DFT results

LaYIrGa, (010) thin film, roughly 10 angstroms thick, using the ordered phase's crystallographic axes, outermost gallium atoms replaced by aluminum; r2SCAN meta-GGA; work function 2.98 eV
In2AlN3(10-10) surface (space group P-3m1), 8.2 Å thick film; r2SCAN+D3(BJ); work function 5.10 eV